Calculated properties

1. amorphous InGaZnO4 of low density (5.24 g/cm³), O vacancy (charge +1; the missing O was bonded to 1 Ga and 2 Zn; nearest metals Ga at 1.5 Å, Zn at 1.8 Å, Zn at 2.1 Å, Zn at 3.4 Å and Ga at 3.6 Å): r²SCAN (remark: not checked against measurements; a learned potential made the glass; this form is never the stable one in HSE06) standard deviation of the full EPR spectrum due to In, Ga and H hyperfine splittings 40.1 mT, standard deviation σ of the entire In, Ga and H hyperfine pattern in ESR after removing the nucleus with the largest contribution 15.5 mT, participation ratio P of the spin distribution (~170-atom cell, whole cell = 1) 0.047
2. amorphous Si2N2O with 1.7 NH2, 3.4 OH and 3.4 NH per nm², Si3H8 adsorbed, 1.18 nm² cell, gas at 10 Pa: transition-state theory on ωB97M-V//r²SCAN+rVV10 (remark: not checked against measurements; one patch of a glass that a learned potential made; the slab has a lower form) lg θ_eq for molecular adsorption at 250 °C, with no reactions considered -7.3
3. 3C-SiC (F-43m), interstitial Pt, in the lowest form on its migration path: HSE06 (remark: not checked against measurements) relaxation volume in charge state 0 20.9 Å^3
4. HfSiO4 (I41/amd), B on Si's site: r²SCAN Bader charge of the B atom in charge state +1 2.42 e, Bader charge of the B atom in charge state -1 2.43 e
5. CHCHCHCHCCHC* → CCHCHCHCCHC* + H* on Ir(111): harmonic transition-state theory on rev-vdW-DF2 (remark: this method missed its lab check on barriers) log10 of the forward rate constant in s⁻¹ at 200 °C 8.5, log10 of the forward rate constant in s⁻¹ at 300 °C 9.3, log10 of the forward rate constant in s⁻¹ at 400 °C 9.9, log10(k_rev/s⁻¹) at 300 °C, per site at unit coverages 7.1
6. ligand-exchange equilibrium [Ru(OH)₄(H₂O)₂] + NH₃ ⇌ [Ru(NH₃)(OH)₄(H₂O)] + H₂O in water: PBE0-D3(BJ)/SMD//B3LYP-D4 with no outer waters (remark: not checked against measurements, and ωB97M-V/SMD's mean absolute error on binding constants is 8.1 log units) base-10 logarithm of the equilibrium constant at 25 °C 8.8
7. gas-phase dissociative ionization e⁻ + Hf(iPr)(OMe)3 → Hf(iPr)(OMe)2⁺ (rearranged) + OCH3 + 2 e⁻: PBE0-D3(BJ)//ωB97X-D3(BJ) (remark: not checked against measurements) reaction threshold energy from thermochemistry at 0 K 10.66 eV
8. the aqueous equilibrium [TaO(OH)3(H2O)2] + C4H6O6 ⇌ [Ta(C4H4O6)(OH)3(H2O)] + 2 H2O, ligand, in any protonation state: L-tartrate: DLPNO-CCSD(T)/CBS//B3LYP-D4 plus ωB97M-V/SMD solvation with no outer waters (remark: not checked against measurements, and ωB97M-V/SMD's mean absolute error on binding constants is 8.1 log units) base-10 logarithm of the equilibrium constant at 25 °C 9.2
9. bare W(110) as against amorphous SiO₂ with 4.1 × 10¹⁴ OH/cm², initial uptake of isopropoxodimethylaluminium after the inhibitor (dimethylamino)trimethylsilane (100 Pa; a layer with a one-molecule gap in each cell wherever it stays), under 10 Pa of precursor: transition-state theory on r²SCAN+rVV10 (no better than guessing on published processes) (remark: this method missed its lab check on sticking probabilities; first steps on ideal surfaces, not a film's selectivity; one patch of a glass that a learned potential made; the reference surface relaxed to a lower form; the slab has a lower form; this approach missed its lab check on selectivity; uptake on SiO2 is rough; uptake on W(110) may be too high) log10 of the ratio of the uptake rate on W(110) to that on SiO₂ at 150 °C 0.0, log10 of the ratio of the uptake rate on W(110) to that on SiO₂ at 250 °C 0.3
10. polar orthorhombic (Pca21) HfO2 with Se on 6.25% of the anion sites, tetragonal-phase-mediated homogeneous ferroelectric switching, Hf₃₂O₆₀Se₄ supercell, zero external stress: r²SCAN+rVV10 (remark: the tetragonal structure is no minimum here, so the path may pass by others) cell volume per cation at the saddle point 36.49 Å^3, calculated E_gap (at the transition state) 2.59 eV
11. rocksalt MgO with 2 Mg replaced by Be in a supercell of 16 formula units, one SQS realization, (001) film biaxially strained by -2%, symmetry P1: r²SCAN+rVV10 (remark: not checked against measurements) average Be–ligand bond length 1.640 angstrom, shortest Be–X bond (X = any bonded atom) 1.601 angstrom, ECN of Be 3, maximum Be displacement from the ideal position 0.71 angstrom, average Mg–ligand bond length 2.064 angstrom, shortest Mg–X bond (X = any bonded atom) 1.967 angstrom
12. diamond cubic Si (Fd-3m), interstitial Ta, charge +1, spin 1, about C3v symmetry, nucleus: Ta with 10 Si at 2.44 to 2.81 Å, part of the defect and with the most spin: PBEsol on HSE06 geometries (remark: transition-metal guests' couplings missed their lab check; the ground state is unsure; sensitive to the k-mesh; much of the isotropic part may be the PAW potential's error; the PAW potential made test molecules' isotropic parts too large; the orbital term is left out, and may be large; the isotropic part lacks core polarization) ¹⁸¹Ta isotropic hyperfine constant a -36.0 MHz
13. 180° domain wall on the (100) plane in tetragonal BaTiO₃, ε_11 = ε_22 = -1%, P ∥ x_3: r²SCAN+rVV10 (remark: this method missed its lab check) domain wall thickness 2ξ from a hyperbolic tangent fit 2.2 angstrom
14. shorted FeCAP made of (001)-oriented Pca21 Hf₀.₅Zr₀.₅O₂ and W(110) electrodes, 8 cation planes thick, ordered alloy, bcc W strained to fit the film, abrupt single-domain model, polarization counted from cubic fluorite, with 1/2 F added for each outermost cation at its top interface, at the bottom electrode: RPBE on r²SCAN+rVV10 geometries (remark: the same calculation in r2SCAN+rVV10 missed its lab check; includes any change in the interface's bonding) switching-induced shift of the electron injection barrier (P away from minus toward the electrode) -0.18 eV
15. interstitial metal atom, Ni, in organosilicate low-k dielectric (SiCOH) with [CH3]/[Si] = 2/3, +1 charge state, average over supercells: HSE06 on r²SCAN geometries (remark: not checked against measurements; the glass is a bond-switching model) barrier for 10 Å migration out of its deepest site 0.94 eV
16. clean W(110), W(CO)6 adsorbed, 1.13 nm² of surface per supercell: r²SCAN+rVV10 (remark: the adsorbed molecule has a nearly broken bond) dipole moment change per cell upon adsorption (positive end outward = positive) -0.08 e Å, ΔΦ 0.13 eV, ΔE_ZPE of adsorption -0.11 eV, harmonic adsorption entropy at 250 °C and 1 bar -231 J/(mol K)
17. TaSi₂-on-TaSi₂(10-12) thermal ALD (Si-terminated starting surface, Ta(CH₃)₃Cl₂ pulse then SiH₃N(CH₃)₂ pulse), doses: 10 Pa for 2 s then 100 Pa for 10 s, with 5 s purges: a mean-field microkinetic model on RPBE//rev-vdW-DF2 (worse than guessing on published processes) (remark: this model missed its lab check; the model has no sink for the precursor's carbon, so any that stays limits growth; saturation is unsure, as dense layers rebuild the surface; no growth of TaSi2; that may be false, as this functional puts deposition too far uphill) net GPC (Si, 100 °C) 0.00 atoms/nm², net GPC (Ta, 100 °C) 0.00 atoms/nm², net GPC (Si, 200 °C) 0.00 atoms/nm², net GPC (Ta, 200 °C) 0.00 atoms/nm², net GPC (Si, 300 °C) 0.00 atoms/nm², net GPC (Ta, 300 °C) 0.00 atoms/nm²
18. Al (Fm-3m), Ru on Al's site at the intrinsic stacking fault on (111), bulk site taken as the zero of energy: RPBE on rescaled r²SCAN geometries (VASP) (remark: not checked against measurements; the reference site may not be converged) relative energy of the site with local hexagonal stacking at a distance of 1.2 Å from the middle of the fault 0.107 eV, segregation energy in a cubic-stacked layer 3.5 Å from the fault centre 0.137 eV, segregation energy in a cubic-stacked layer 5.8 Å from the fault centre -0.087 eV
19. C (Fd-3m), Mg on C's site, charge -1, spin 1/2, about C3v symmetry, nucleus: Mg with 12 C at 1.83 to 2.57 Å, part of the defect, 1.88 Å from the atom with the most spin: HSE06 (remark: the isotropic part lacks core polarization) ²⁵Mg principal hyperfine coupling constant of smallest magnitude -4.32 MHz, intermediate-magnitude principal value of the ²⁵Mg hyperfine tensor 17.4 MHz, largest-magnitude ²⁵Mg A-tensor eigenvalue 17.4 MHz
20. Ca-Ge co-doped wurtzite AlN with 25% Ca and 25% Ge on the cation sites, stress-free, Al₂₄Ca₁₂Ge₁₂N₄₈ SQS supercell, one configuration: r²SCAN+rVV10 crystal volume per cation-sublattice site 24.14 Å^3, c/a ratio 1.581, internal parameter u averaged over the cell 0.3855
21. clean Ge(001)-(2×1) surface, reaction P (adatom) + Ge (top layer) → P (top layer) + Ge (adatom) (incorporation of an adatom), slab model with a 2.56 nm² lateral cell: r²SCAN+rVV10 (remark: not checked against measurements) incorporation energy, with negative values meaning that incorporation is favored -0.26 eV
22. glassy In₂O₃, In atom (bonded to 5 O; to 6 O without the defect; 3.84 Å from the defect) at an O vacancy (charge +2; the missing O was bonded to 3 In; nearest metals In at 2.5 Å, In at 2.9 Å, In at 3.2 Å, In at 3.6 Å and In at 3.8 Å): LAK on r²SCAN geometries (remark: such values missed their lab check, which had only other elements; a learned potential made the glass; includes a lasting rearrangement of the glass) ¹¹⁵In NMR quadrupolar coupling parameter C_Q -210 MHz
23. wurtzite GaN (P63mc), Ca on Ga's site, net spin 1 μB at charge 0 and 0 μB at charge -1: HSE06 configuration-coordinate difference ΔQ between the q = 0 and q = -1 equilibrium geometries 1.91 amu^½ Å, maximum displacement of any atom between the q = 0 and q = -1 geometries 0.14 angstrom
24. WSi2 (I4/mmm), (101) surface, outer planes as cut: Si/W/Si/Si at depths of 0.0/1.0/2.0/3.0 Å, axes: 3.2 × 3.2 × 7.9 Å: RPBE//rev-vdW-DF2 (remark: not checked against measurements) surface energy γ 1.95 J/m2
25. individual Rh adatom on the bare Ta-terminated (0001) face of θ-phase TaN, adsorbed without reacting with the surface: r²SCAN+rVV10 (remark: this method missed its lab check; the program warned about an electronic state; the slab's magnetism may be an artefact) adatom binding energy E_b, free-atom reference (positive = bound) 6.75 eV
26. gas-phase reaction RuO4 + SiCl(OSiH3)3 → RuO3(OSi(OSiH3)3)Cl, second reactant: a molecular model of a chloride; surface modeled: silica: PBE0-D3(BJ)//ωB97X-D3(BJ) (remark: not checked against measurements; a species has a lower, rearranged form) enthalpy of reaction at 298 K 82.1 kJ mol⁻¹
27. monoclinic (P21/c) Hf0.5Zr0.5O2 with Be on 6.25% of the cation sites and compensating vacancies on 3.12% of the O sites, stress-free, one quasi-random Hf15Zr15Be2O62 cell: HSE06 on r²SCAN+rVV10 geometries (remark: not checked against measurements) E − E_Pca2_1 -63.6 meV per formula unit
28. HCN* → CN* + H* on Ru(10-15): RPBE//rev-vdW-DF2 intrinsic activation energy of the surface step, from the adsorbed reactant 0.30 eV, saddle-point energy with respect to the gaseous reactant -1.46 eV
29. the gas-phase dissociation Al(NMe2)2⁺ → Al(NMe2) + NMe2⁺: ωB97M-V//ωB97X-D3(BJ) (remark: not checked against measurements; a ground state's spin is unsure; the ion is taken intact, though it has a lower isomer) dissociation energy at 0 K 4.48 eV
30. amorphous SiO₂ film surface with an areal OH density of 4.1/nm², H2O adsorbed on a full inhibitor layer of 1,2,4-triazole (bound by triazole + OH* → C2H2N3* + H2O; 3.4 per nm²), 1.45 nm² of surface per supercell: transition-state theory on rev-vdW-DF2//r²SCAN+rVV10 (remark: r2SCAN+rVV10 missed its lab check on layers' densities and losses; one patch of a glass that a learned potential made; the slab has a lower form) Arrhenius parameter E_a of molecular desorption at 250 °C 0.53 eV, log10 of the rate constant for non-dissociative desorption in s⁻¹ at 150 °C 10.8, log10 of the rate constant for non-dissociative desorption in s⁻¹ at 250 °C 12.0, log10 of the rate constant for non-dissociative desorption in s⁻¹ at 350 °C 12.8
31. gas-phase proton-transfer reaction NbCl₅ + HCOOH → Nb(HCOO)Cl₄ + HCl: CCSD(T)//ωB97X-D3(BJ) (remark: the same calculation in ωB97M-V missed its lab check on transition metals' reaction enthalpies) enthalpy of reaction at 298 K -22.7 kJ mol⁻¹
32. gaseous Rh(CO)(CNMe)⁺, singlet, cation of: carbonyl(methyl isocyanide)rhodium: ωB97X-D3(BJ) (remark: a ground state's spin is unsure) Rh partial atomic charge (Hirshfeld) 0.54 e, Hirshfeld partial charge on the carbonyl (CO) ligand 0.12 e, Hirshfeld charge on the methyl isocyanide ligand 0.34 e